DFT results

PBEsol run on beryllium lead cadmium sulfide (BePbCd2S4) (I-42m, #121) finished: static εr = 12.9
RS-DDH run on In2GaAl2P5 (I-4m2), +1.5% shear strain between [110] and [001] finished: computed band-gap energy = 2.18 eV
r2SCAN+D3(BJ) run on B2S3 (Cmc21, #36), +1% uniaxial strain along [100], other dimensions held (remark: without LO-TO splitting) finished: highest optical phonon frequency at Γ = 719 cm-1
r2SCAN run on cesium sodium lanthanum bromide (CsNa2LaBr6) (R3, #146) finished: lowest ω_opt(Γ) (< 0 if imaginary) = 33.28 cm-1, ⟨ε∞⟩ = 2.830, polarization-averaged long-wavelength refractive index = 1.682, birefringence Δn (ne − no) = -0.009
TASK run on indium gallium titanium antimonide (InGa3TiSb5) (R3m, #160), on the lattice of InGa3AlSb5 finished: DOS near EF (about ±0.2 eV) = 0.203 states/eV per atom, near-EF spin polarization = 96.74 %, largest single-site spin moment (m_max) = 1.069 μB
DD-RSH-CAM run on strontium titanium fluoride (SrTiF6) (R-3m, #166) finished: computed band-gap energy = 10.63 eV
WC run on cesium rubidium gallium fluoride (Cs2RbGaF6) (C2/m, #12) finished: CBM effective mass = 0.45 mₑ
PBEsol run on ZnFeSb (P4/nmm) finished: C44 = 55.05 GPa, Voigt-Reuss-Hill Poisson ratio ν_VRH = 0.271, polycrystalline P-wave velocity = 4.928 km s⁻¹, transverse wave speed cT in a polycrystalline solid = 2.763 km s⁻¹, elastic-constant Debye temperature TD = 363.6 K
r2SCAN run on h-BN-type MgO, -1.5% biaxial strain in the (11-20) plane finished: strain along the (11-20) plane normal = 1.691 %
PBEsol run on Nb-Ir compound NbIr4 (I4/m, #87) finished: C33 = 523.5 GPa, C44 = 239.7 GPa, Voigt-Reuss-Hill Poisson ratio ν_VRH = 0.264, polycrystalline P-wave velocity = 5.522 km s⁻¹, transverse wave speed cT in a polycrystalline solid = 3.127 km s⁻¹, elastic-constant Debye temperature TD = 423.5 K
LDA run on lanthanum yttrium tantalum oxide (La2Y3Ta2O12) (C2/m, #12) (remark: doubtful: a missing or small moment may come from starting with too little spin, or none) finished: DOS near EF (about ±0.4 eV) = 0.098 states/eV per atom
vdW-DF2 run on NaIrSSe (R3m, #160) finished: CBM effective mass = 0.29 mₑ
LDA run on beryllium copper gallium telluride (Be2CuGaTe4) (I-42m, #121) (remark: without LO-TO splitting) finished: highest optical phonon frequency at Γ = 479 cm-1
PBEsol run on ZnTa2O6 (C2/m) finished: formation energy = -2.51 eV/atom
PBEsol run on Zr2N2Se (P63/mmc, #194) (remark: without LO-TO splitting) finished: highest optical phonon frequency at Γ = 628 cm-1
HSE06 run on calcium sulfide (Ca6S5) (C2/m, #12) finished: computed minimum direct energy gap = 1.005 eV
r2SCAN run on Be4Se3O (P-43m), -2% uniaxial strain along [110] (remark: without LO-TO splitting) finished: highest optical phonon frequency at Γ = 668 cm-1
HSEsol run on HfSeHI (Cm, #8) finished: computed band-gap energy = 2.43 eV
HSE06 run on β-Si3N4, +1% biaxial strain in the (0001) plane finished: computed minimum direct energy gap = 6.088 eV [observed: unstrained Si3N4 (γ, spinel, Fd-3m): band gap 5.05 eV (direct)]
optPBE-vdW run on zinc tin antimonide (ZnSnSb2) (I-42d, #122), +2.4% biaxial strain in the (001) plane finished: computed band-gap energy = 0.00 eV [observed: unstrained ZnSnSb2 (chalcopyrite, I-42d): band gap 0.4 eV (298 K)]
HSE06 run on Hg4CdS5 (I-4m2) finished: computed minimum direct energy gap = 0.676 eV, harmonic average of the effective mass of holes over crystal directions = 0.175 mₑ
r2SCAN run on ZnTe (P6422), -1.2% biaxial strain in the (11-20) plane finished: lowest ω_opt(Γ) (< 0 if imaginary) = 51.50 cm-1
r2SCAN run on VFe2Rh (I4/mmm) (remark: doubtful) finished: computed band-gap energy = 0.00 eV
optB88-vdW run on In-Au-Ni-Sn compound InAuNiSn (P3m1, #156), -0.75% biaxial strain in the (11-20) plane (remark: doubtful) finished: strain energy per atom = 0.838 meV per atom
r2SCAN run on indium gallium aluminum phosphide (In2Ga2AlP5) (R3m, #160) finished: cell volume per atom = 22.5 A^3/atom
r2SCAN run on Ca-Pd-Au compound Ca2PdAu (Immm, #71) finished: DOS near EF (about ±0.4 eV) = 0.435 states/eV per atom
SCAN run on lanthanum aluminum sulfide (La3AlS) (Pm-3m, #221) finished: cell volume per atom = 32.8 A^3/atom
HSE06 run on gold bismuth sulfide (Au3BiS4) (I-42m, #121) finished: C33 = 76.97 GPa, C44 = 17.68 GPa, Voigt-Reuss-Hill Poisson ratio ν_VRH = 0.419, polycrystalline P-wave velocity = 3.292 km s⁻¹, transverse wave speed cT in a polycrystalline solid = 1.232 km s⁻¹, elastic-constant Debye temperature TD = 143.8 K
vdW-DF3-opt1 run on tin germanide (SnGe2) (Imm2, #44) finished: formation energy = 0.04 eV/atom
MACE-MPA-0+D3(BJ) (machine-learned potential) run on YInSe3 (R3m) finished: formation energy = -1.21 eV/atom
r2SCAN+rVV10 run on BaCaZnMg (F-43m) finished: formation energy = -0.06 eV/atom
B3LYP run on KNaMg2Si4O10F2 (C2/m, #12) finished: computed minimum direct energy gap = 7.346 eV